First-principles data

[TASK] (11-20) Pb3Mg2S3Se2 surface in No. 160, film 8.1 angstroms in thickness (remark: doubtful: the cells may differ in a second way, such as a distortion that only some of them made, so their differences needn't come from the stated change): electron affinity = 2.22 eV
[HISS] ZnCdMgTe3, (010) film, around 9 Å in thickness, indices relative to the ordered structure's axes, outermost Te exchanged for Se: electron affinity = 3.56 eV
[HISS] Te2As2Se, sheet: electron affinity = 3.96 eV
[r2SCAN] SrCuInSe3 in P21/m, (010) surface, 8.1 Å film: electron affinity = 3.57 eV